compound  symmetry  case  functional  remark  vertical emission energy if radiative (hole capture at charge -2) [eV]
monoclinic HfO2  P21/c  F on O's site next to interstitial H, on the O site with 4 Hf neighbours at a mean 2.20 Å, net spin 1 μB at charge -1 and 0 μB at charge -2, in a metastable form at charge -1  DD-r2SCAN  it has rearranged away from the named sites; one charge is never the lowest (negative U); the host also self-traps holes; such values missed their lab check  4.78